At the HSE06 level, ordered Rb₀.₅K₀.₅NbO₃ (Amm2) (superlattice, 1/1 stacking) shows a theoretical band-gap energy of 3.77 eV.
At the PBEsol+DMFT level, Ni2TeS6 (P-31m) shows a theoretical band-gap energy of 0.00 eV.
At the PBEsol level, Zn₂AuPtLa (P4/nmm) shows a theoretical band-gap energy of 0.00 eV.
According to r2SCAN, IrNiGe₂ (Pmc2₁) (superlattice, 1/1 stacking) has a theoretical band-gap energy of 0.00 eV.
At the HSE06 level, CdPt₂Ca₂ (Immm) shows a theoretical band-gap energy of 0.00 eV.
Experiment gives AlCuSe2 (I-42d) a band gap of 2.67 eV (chalcopyrite). At the HSE12 level, chalcopyrite AlCuSe₂ shows a theoretical band-gap energy of 2.68 eV.
At the HSEsol level, CoTiGe (Pnma) shows a theoretical band-gap energy of 0.00 eV.
At the HSE06 level, Ni₂YbAs₂ (I4/mmm) shows a theoretical band-gap energy of 0.00 eV.
According to PBEsol+DMFT, FeWLa (Imma) has a theoretical band-gap energy of 0.00 eV.
According to HSE06, eta-Fe₂C has a theoretical band-gap energy of 0.00 eV.
According to LDA, TlLiBr₂Cl₂ (P2₁/m) (superlattice, 2/2 stacking) has a theoretical band-gap energy of 1.09 eV.
According to BEEF-vdW, Co₂IrNb (Ama2) has a theoretical band-gap energy of 0.00 eV.
At the HSE06+D3(BJ) level, a two-dimensional crystal of ordered In₀.₅Ga₀.₅Se shows a theoretical band-gap energy of 2.45 eV.
According to optB86b-vdW, RuTa₃ (Cmcm) has a theoretical band-gap energy of 0.00 eV.
According to DSH, MgCdAt4 (P2221) (2 + 2 superlattice) has a theoretical band-gap energy of 3.81 eV.
At the r2SCAN level, AlGaSSe2 (Imm2) (1 + 1 superlattice) shows a theoretical band-gap energy of 2.32 eV.
At the HSE06 level, GaAlTe₃ (Imm2) (superlattice, 1/1 stacking) shows a theoretical band-gap energy of 1.70 eV.
At the r2SCAN level, Sr2Ag4ZnGe3 (P-4m2) shows a theoretical band-gap energy of 0.00 eV.
At the PBEsol level, CdMnCs₂Br₆ (P3̄m1) (superlattice, 1/1 stacking) shows a theoretical band-gap energy of 1.90 eV.
According to OFR2, ordered Sr₀.₅Ca₀.₅Mg₂InO (P4/mmm) (superlattice, 2/2 stacking) has a theoretical band-gap energy of 0.00 eV.
According to r2SCAN+SOC, SnGaPtBaGe (Amm2) (superlattice, 2/2 stacking) has a theoretical band-gap energy of 0.00 eV.
According to HSE12s, GdCsS₂ (R3̄m) has a theoretical band-gap energy of 2.77 eV.
According to rev-vdW-DF2, TaMoO₄ (P2/m) has a theoretical band-gap energy of 0.00 eV.
At the LDA level, ZrSc₃ (P2₁/m) shows a theoretical band-gap energy of 0.00 eV.
At the HSE06 level, ordered Cs₀.₅Rb₀.₅CN (Pc) (superlattice, 2/2 stacking) shows a theoretical band-gap energy of 6.33 eV.
At the HSE06 level, Nb5RuSi2 (P-4m2) shows a theoretical band-gap energy of 0.00 eV.
According to MS0, InBiV2O8 (P2/c) (2 + 2 superlattice) has a theoretical band-gap energy of 1.72 eV.
At the HSEsol level, ZnAg₂BaSi (Imm2) shows a theoretical band-gap energy of 0.00 eV.
According to r2SCAN, HfMn2AsP (Pmmn) (2 + 2 superlattice) has a theoretical band-gap energy of 0.00 eV.
Measurements on InSn (phase not stated) find a band gap of 0 eV (a metal, no gap). At the HSE06 level, InSn (P4/mmm) (1 + 1 superlattice) shows a theoretical band-gap energy of 0.00 eV.
At the r2SCAN level, ordered Na₀.₅Li₀.₅BC (P6̄m2) (superlattice, 4/4 stacking) shows a theoretical band-gap energy of 1.16 eV.
According to OFR2, Hf4Co2NiPd (Pmm2) (2 + 2 superlattice) has a theoretical band-gap energy of 0.00 eV.